Calculations on substitutional H at a lattice site 4.6 Å below the stepped Ir(211) surface (H sits at the side of the vacancy, whose formation is included) with BEEF-vdW on rescaled rev-vdW-DF2 geometries (remark: the same calculation in rev-vdW-DF2 missed its lab check on pure metals) yield a substitution energy E_sub, H on Ir site, μ_H = ½ μ(H2, gas), μ_Ir = μ(bulk Ir) of 2.12 eV.
With r2SCAN+rVV10, we obtain for the reaction Si-H + HBr → Si-Br + H2 of one molecule with one Si-H bond in amorphous SiCN:H with a hydrogen content of 21 at.% (simulation cell Si46N32C26H28) (at one 1.49 Å bond picked for a low transition state, with the attacked Si bonded to H at 1.49, N at 1.81, C at 1.94 and C at 2.13 Å, and the leaving H to 1 Si, with the molecule beside it, before it reacts) (remark: the glass is a bond-switching model) a net atomic charge on the attacked Si (Bader) of 2.62 e, a Bader charge of the leaving hydrogen of -0.67 e, a QTAIM charge of the molecule's Br atom of -0.25 e and a q_Bader(transferred H) of 0.22 e.
With r2SCAN+rVV10 on r2SCAN geometries, we obtain for the recoil ejection of O from the surface of rearranged amorphous Al2O3 with F (kick along the outward normal to the O atom, which has 2 O-Al bonds to the surface and lies 2.28 Å below the highest atom, 1.11 nm² cell at 0 K) (remark: not checked against measurements; a learned potential made the glass) a frozen-geometry removal energy E_rem of neutral O of 9.25 eV.
With harmonic transition-state theory on rev-vdW-DF2, we obtain for the MoO(OH)Cl2* + H* -> MoOCl2* + H2O* step on the Si-terminated Mo5Si3(110) slab (remark: this method missed its lab check on barriers; close to its periodic image, so may depend on the cell's size; the barrier may be far too high, as the path may not begin at the reactant's lowest pose; only an estimate, as no saddle converged) a log10 of the reverse rate constant in s⁻¹ at 300 °C, per site at unit coverages of 4.9.
Calculations on the reaction SiH2Cl2(g) + H* → SiH2Cl* + HCl(g) (exchange with a surface group; the molecule's Cl atom bonds to the surface group's H atom, and the rest of the molecule stays on the surface) at a surface N atom on H-covered GaN(000-1) (H on three top atoms in four, 1.05 nm² cell) with rev-vdW-DF2//r2SCAN+rVV10 (remark: not checked against measurements) yield an energy of adsorption before reaction, with negative values for bound states of -1.53 eV and a reaction energy from separated reactants to separated products of 0.29 eV.
With LAK on r2SCAN geometries, we obtain for an In atom (bonded to 5 O; to 7 O without the defect; 3.69 Å from the defect) at interstitial H (charge -1; as a hydroxyl; nearest metals Ga at 2.3 Å, Zn at 2.4 Å, In at 2.7 Å, Zn at 2.8 Å and In at 2.9 Å) in In-Ga-Zn oxide (amorphous, 5:1:3 metal atomic ratio) (remark: such values missed their lab check, which had only other elements; a learned potential made the glass; it may ionize in a larger cell; metals trap two of the electrons, and in HSE06 such forms are almost never as stable as charge +1; includes a lasting rearrangement of the glass) a C_Q(¹¹⁵In) of -197 MHz.
With HSE06, we obtain for a substitutional Ag impurity at the Mg site in MgO (net spin 1 μB at charge +2 and 2 μB at charge +1) an E(2+/+) - E_VBM of 0.35 eV and an E_CBM - E(2+/+) of 6.19 eV.
Calculations on gaseous GeF4(NHMe2) (name: (dimethylamine)tetrafluorogermanium) with binary-encounter-Bethe (BEB) theory on G0W0 levels//ωB97X-D3(BJ) (remark: not checked against measurements) yield a ⟨σ_ion v⟩ for Maxwellian electrons at kT_e = 2 eV of 6.4e-17 m³/s, a ⟨σ_ion v⟩ for Maxwellian electrons at kT_e = 3 eV of 9.5e-16 m³/s, a ⟨σ_ion v⟩ for Maxwellian electrons at kT_e = 5 eV of 9.8e-15 m³/s and a ⟨σ_ion v⟩ for Maxwellian electrons at kT_e = 10 eV of 7.2e-14 m³/s.
With harmonic transition-state theory on r2SCAN+rVV10//rev-vdW-DF2, we obtain for the reaction Al(CH3)2Cl* → Al(CH3)Cl* + CH3* on Al/Sc-terminated Al3Sc(111) precovered with 3.0 (Cp) per nm² (2.03 nm² cell) (remark: the same calculation in rev-vdW-DF2 missed its lab check on clean surfaces' barriers; the surface itself rearranges; may include a further rebuilding of the surface; any barrier to entering the layer is left out; may be too fast, as any rise to the separated fragments isn't counted) a log10(reaction probability per collision from the gas) at 300 °C, site blocking by the layer ignored of -6.1.
Calculations on the reaction B-O + CH3OH → B-OCH3 + H-O of one molecule with one B-O bond in BPSG with an atomic ratio B:P:Si = 3:2:14 (modeled as Si28B6P4O75) (at one 1.38 Å bond picked for a low transition state, with the attacked B bonded to 3 O, and the leaving O to 1 B and 1 Si at an angle of 127° to the bond, at the transition state) with r2SCAN+rVV10 (remark: the glass is a bond-switching model) yield a ν_imag (rest of the glass frozen) of 1082 cm⁻¹, a B–O distance (attacked atom to leaving atom) of 1.70 Å, a d(B–O) between the attacked atom and the O from the molecule of 1.52 Å, a separation between the incoming molecule's O and the transferred H of 1.25 Å and a distance d(O–H) between the leaving and transferred atoms of 1.19 Å.
With TASK on r2SCAN geometries, we obtain for S-substituted BAs (F-43m, As-site dopant fraction 3.12%, dopant concentration 1.1×10²¹ cm⁻³) (periodic array of neutral dopants, at the undoped r2SCAN lattice, no spin-orbit coupling) (remark: the same calculation in HSE06 missed its lab check) a calculated dopant-induced band-gap change ΔEg between host-derived band edges of -0.029 eV.
Calculations on Sb on Cd's site in zinc-blende CdTe [F-43m] (net spin 0 μB at charge +1 and 1 μB at charge 0) with HSE06 + one-dimensional multiphonon theory (remark: one vibration describes it poorly; other routes probably dominate; such values missed their lab check badly, and real capture can be far faster) yield a direct non-radiative multiphonon capture cross-section for electrons at 300 K, defect initially in charge state +1 of 2.3e-16 cm², a direct non-radiative multiphonon capture cross-section for electrons at 150 K, defect initially in charge state +1 of 4.1e-18 cm², a direct non-radiative multiphonon capture cross-section for electrons at 450 K, defect initially in charge state +1 of 6.9e-16 cm², a nonradiative electron capture coefficient at 300 K, direct multiphonon emission, for a center initially in charge state +1 of 8.4e-09 cm³/s and a thermal activation energy of σn near 300 K, electron capture at q = +1 of 0.09 eV.
With r2SCAN+rVV10, we obtain for one NO molecule in low-density amorphous SiO2 (at one cell's lowest site, centred 3.28 Å from the nearest atom of the undisturbed glass, closest contact N to O 3.12 Å, at rest) (remark: the glass is a bond-switching model; the search can miss sites where the gas takes an electron or reacts) a q_Bader(molecule) of -0.01 e, a spin population on the molecule normalised to that of the free molecule of 0.99, a molecular bond length of 1.164 Å, a maximum host-atom displacement of 0.03 Å and a glass deformation energy E_def of 0.00 eV.
With PBE0-D3(BJ) on r2SCAN+rVV10 geometries, we obtain for the reaction Ga-O + NH3 → Ga-NH2 + H-O of one molecule with one Ga-O bond in amorphous Ga2O3 (at one 1.88 Å bond picked as typical, with the attacked Ga bonded to 4 O, and the leaving O to 3 Ga at angles of 123° and 136° to the bond) (remark: barely checked against measurements; a learned potential made the glass; other bonds change too; probably about 0.2 eV too low, to judge by coupled cluster on molecules; the search is unsure in glasses with a metal; the attacked bond doesn't fully break) a transition-state energy relative to the gas-phase molecule and pristine glass of 2.13 eV.
Calculations on an In atom (bonded to 5 O and 1 H; to 6 O without the defect; 2.21 Å from the defect) at an O vacancy holding one H (charge +1; as H on metal; the missing O was bonded to 1 In, 1 Ga and 2 Zn; nearest metals Zn at 1.9 Å, Zn at 1.9 Å, In at 2.2 Å, Ga at 2.5 Å and Ga at 3.6 Å) in In-Ga-Zn oxide (amorphous, 1:4:1 metal atomic ratio) with HSE06 on r2SCAN geometries (remark: such values missed their lab check, which had only other elements; a learned potential made the glass) yield a C_Q(¹¹⁵In) of 274 MHz.
Calculations on N on O's site next to a vacancy of O in alpha-SnO [P4/nmm] (charge +1, C1 symmetry) with r2SCAN yield an interatomic distance d_N–Sn from the defect N, averaged over 2 adjacent Sn atoms of 2.151 Å and a total spin moment m_spin of 0 μ_B.
Calculations on oxygen interstitial (O_i) in a-In-Ga-Zn-O with In:Ga:Zn = 2:1:1 (at a site where it rests at charge 0 as a peroxide ion, with O bonded to Ga at 2.05 Å, In at 2.49 Å, In at 2.60 Å, and O bonded to In at 2.15 Å, In at 2.21 Å) with HISS (remark: a learned potential made the glass; not checked against measurements, and a related check on crystals missed; a single hole may be bound too weakly; one site in one model; includes a lasting rearrangement of the glass; a lower form of another sort isn't counted) yield an E_CBM - E(0/−) of 0.20 eV and an E(0/−) - E_VBM of 3.03 eV.
With HSE06 on r2SCAN geometries, we obtain for an O atom (bonded to 4 In; 2.84 Å from the defect) at an O vacancy (charge +2; the missing O was bonded to 4 In; nearest metals In at 1.8 Å, In at 2.4 Å, In at 2.9 Å, In at 3.0 Å and Zn at 3.2 Å) in amorphous oxide of In and Zn in the atomic ratio 5:1 (remark: such values missed their lab check; a learned potential made the glass) a nuclear quadrupole coupling constant C_Q of ¹⁷O of -2.61 MHz.
With ωB97M-V/SMD//B3LYP-D4, we obtain for H3PO4-induced splitting of Zr(OH)3-OZr(OH)3 (ZrO2 model cluster) at its Zr–O bond under aqueous conditions (3 further explicit waters, etchant at 1 mol/L, a path on which the metal first binds the new group) (remark: this method missed its lab check; the change with temperature is unreliable; the metal has fewer neighbors than in many solids, so may react far more easily than its film; the metal may hold too few waters; ωB97M-V's barriers on metals are below measured ones; forms with a further bridge, which can be much lower, were left out) an overall free-energy barrier ΔG‡ (80 °C, largest climb from the reactants or any earlier minimum, even an off-pathway one) of 54.6 kJ mol⁻¹, a base-10 logarithm of the per-bond Eyring rate in s⁻¹ at 80 °C and an etchant concentration of 1 mol L⁻¹ of 4.8, an overall free-energy barrier ΔG‡ (160 °C, largest climb from the reactants or any earlier minimum, even an off-pathway one) of 54.7 kJ mol⁻¹ and a base-10 logarithm of the per-bond Eyring rate in s⁻¹ at 160 °C and an etchant concentration of 1 mol L⁻¹ of 6.4.
With r2SCAN+rVV10, we obtain for the removal of one surface atom as GeCl2(g) on Ge(111), each top Ge atom capped by one H, after adsorption of 4.8 HCl nm⁻² (1.25 nm² cell) (remark: not checked against measurements; a rebuilt layer, which a real surface needn't reach; an upper bound) an E_removal (easiest site found, any ligands from the surface) of 2.76 eV.
Calculations on the transition state of the gas-phase protolysis Ga(CH3)2(OH) + H2O → Ga(CH3)(OH)2 + CH4 (singlet path) with ωB97X-D3(BJ) yield a forming H–C bond length of 1.43 Å and a forming-bond H-C Mayer BO of 0.43.
With r2SCAN, we obtain for one additional Ag atom in an sp²-bonded amorphous BN network (charge +1, mean over cells' lowest sites) (remark: the glass is a bond-switching model) a QB(Ag) of 0.58 e and a total magnetization of 0.0 μ_B.
With TASK on r2SCAN geometries, we obtain for selenium-doped AlAs (F-43m) with a dopant concentration of 6.8×10²⁰ atoms/cm³ (3.12% of the arsenic replaced) (periodic array of neutral dopants, at the undoped r2SCAN lattice, no spin-orbit coupling) (remark: not checked against measurements) a Fermi level relative to the conduction band minimum of 0.340 eV.
Calculations on the aqueous-phase hydrolysis of the Si-O linkage by water in the Si(OSiH3)F2-OSiH3 cluster representing SiO2 (2 further explicit waters, in pure water, associative path) with B3LYP-D4/C-PCM (remark: this method missed its lab check) yield a Gibbs free energy at 25 °C of the upper point relative to the lower point (points taken from the ωB97M-V barrier) of 66.6 kJ mol⁻¹.